Computed values

(101) Zn2Pd3Ti surface (space group No. 123), d_slab = 11.0 Å by r²SCAN+D3(BJ)-ATM -> surface energy 2.01 J/m²
(110) Zr5Sc4 surface (space group No. 139), d_slab = 20.2 Å by PET-OMAD-S (machine-learned potential) -> surface energy 1.10 J/m²